HgZnBa3P4 (Cm, no. 8) | PET-OMAD-S (machine-learned potential) | arithmetic mean of the Voigt and Reuss shear moduli 27.48 GPa | Young's modulus E in the Hill approximation 68.66 GPa | highest zone-center phonon frequency of the computed cell 404.5 cm^-1 | alloy formation enthalpy from the C2/m parent compounds Ba3Zn2P4 and Ba3Hg2P4 9.595 meV per atom | polycrystalline Poisson's ratio ν (Hill average) 0.250 | polycrystalline longitudinal sound velocity 3.794 km s⁻¹
RhRbCs3O4 (Cm, no. 8) | M06-SX | maximum spin magnetic moment on a single atom 1.770 Bohr magnetons | median of the optical transition energies 8.914 eV